Formula; Space group; Theory; Theoretical band gap [eV]
La24MgAl7O48; Cm, no. 8; HSE06; 2.23
Bi2InO4F; C2/m, no. 12; HSE06; 3.39
KPt4Ge2; P42/mnm, no. 136; r2SCAN+rVV10; 0.00
BiInTeO6; P-31c, no. 163; G0W0 with spin-orbit coupling; 3.51
MgIn2S4; P4122, no. 91; r2SCAN+rVV10; 1.62
Ba2LuAgO4; P4/mmm; G0W0 with spin-orbit coupling; 2.93
Cd24Be7GaSe32; P-43m, no. 215; HSE06; 0.00
Hg2TeO5; C2/c, no. 15; HSE06; 0.82